DFT results

With r2SCAN-L, we obtain for MgZrPd₂ (Cmmm, orthorhombic) (remark: doubtful: it includes the strain energy of another functional's geometry) a total-energy difference E − E(ordered P4/mmm) of 10.16 meV/atom.
Calculations on Sc2AsSb (R-3m) with AM05 (remark: doubtful: it includes the strain energy of another functional's geometry) yield a total-energy difference E − E(ordered P4/mmm) of -52.36 meV/atom.
With MS0, we obtain for Hf₃Ru₂Ni (I4/mmm, tetragonal) (I4/mmm order with 56% unlike pairs) (remark: doubtful: it includes the strain energy of another functional's geometry) a total-energy difference E − E(ordered P4/mmm) of 8.733 meV/atom.
Calculations on Sc4Ru3Pd (Cmmm) with DFT-r2SCAN (remark: doubtful) yield a total-energy difference E − E(ordered P4/mmm) of -11.37 meV/atom.
Calculations on Pb₂SeTe (R-3m, rhombohedral) with DFT-r2SCAN yield a total-energy difference E − E(ordered P4/mmm) of -27.43 meV/atom.
Calculations on HfMn2Ni9 (I4/mmm) (I4/mmm order with 67% unlike pairs) with r2SCAN+rVV10 (remark: doubtful: it includes the strain energy of another functional's geometry) yield a total-energy difference E − E(ordered P4/mmm) of 14.46 meV/atom.